GGA-PBEsol predicts that Cs2Ga2As2O [C2/m] has a computed direct band gap of 1.077 eV.